Computed values

Q: What does ωB97M-V/SMD//B3LYP-D4 give for the intermediate in the aqueous cleavage of the Sn-O bond of Sn(OH)F2-OSn(OH)3 (a cluster model of SnO2) by H2O2 (keeping its O-O bond) (3 further explicit waters, etchant at 1 mol/L, a path on which the metal first binds the new group; at this point: with the bond whole and a new group other than water on the metal)?
A: The Wiberg bond index (WBI) for the Sn-O bond to the departing group is 0.41, the partial charge on the central Sn from IAO population analysis is 2.04 e and the IAO-derived partial atomic charge on the O being displaced is -0.85 e.